Computed values

- HfTiMoNi (F-43m): DFT-PBEsol lowest ω_opt(Γ) (< 0 if imaginary) 173.5 cm⁻¹, λe-ph 0.110, electronic mean free path at T = 300 K 14.19 nm